Within r2SCAN meta-GGA, the Se 3d photoelectron line of In3Se4 [R-3m] (reference: 2H-NbSe2, in space group 194) is found to have a binding energy from the Fermi level of 53.87 eV, a binding energy shift of 0.77 eV, an initial state part of the shift of 0.74 eV and a screening part of the shift of 0.03 eV.
Within r2SCAN meta-GGA, ZrSiO4 [I4_1/amd] (temp. 300 K) is found to have a cubic forces at classical thermal displacements percent of harmonic of 12, a four phonon percent of heat carrying phonons scattering of 4 and a tunnelling percent of conductivity of 2.